Computed values

compound	case	functional	remark	initial-state Ga 1s core-level binding energy shift relative to the Ga average in the defect-free film [eV]	ΔEB(Ga 1s, initial state) with respect to the same site in the defect-free cell [eV]
amorphous InGaZnO4 (a-InGaZnO4)	Ga atom (bonded to 4 O; 3.29 Å from the defect) at an O vacancy (charge 0; the missing O was bonded to 2 In, 1 Ga and 1 Zn; nearest metals In at 1.8 Å, Zn at 1.9 Å, Ga at 2.2 Å, In at 2.7 Å and Zn at 3.2 Å)	DFT (r2SCAN)	not checked against measurements; a learned potential made the glass; with the core hole its sign may differ	-0.03	0.03
amorphous Ga2O3	Ga atom (bonded to 4 O; 3.69 Å from the defect) at an O vacancy holding one H (charge +1; as H on metal; the missing O was bonded to 3 Ga; nearest metals Ga at 1.8 Å, Ga at 2.0 Å, Ga at 2.3 Å, Ga at 3.1 Å and Ga at 3.2 Å)	DFT (r2SCAN)	not checked against measurements; a learned potential made the glass; without the cell's charged background, about 0.2 eV higher per unit of positive charge; with the core hole its sign may differ	-0.02	-0.34